First-principles data

The (100) facet of barium magnesium disilicate (Ba$_2$MgSi$_2$O$_7$) in P$\bar{4}$2$_1$m (terminated by O over Ba, from the bulk band edges) was studied in DFT-r2SCAN, where its IP equals 6.72 eV.
Within DFT-HSE06, the PrPS$_4$ (213) surface in I4$_1$/acd (terminated by S (out of PS) over 2 S (out of Pr$_2$S$_2$), S (out of 3 S), 2 S (out of 3 S), 2 Pr (out of Pr$_2$S$_2$), P (out of PS) and P$_3$S$_3$, from the bulk band edges) (remark: 4f levels left out) is found to have an IP of 7.15 eV.
Within r²SCAN+rVV10, the Al$_2$Te$_2$Se (110) surface in Imm2 (terminated by Te over Al, from the bulk band edges) is found to have an IP of 5.95 eV.
Within DFT-HSE06, the (100) facet of magnesium orthogermanate (Mg$_2$GeO$_4$) in Fd$\bar{3}$m (terminated by a half layer of Mg$_2$O$_4$ over Ge, from the bulk band edges) is found to have an IP of 10.02 eV.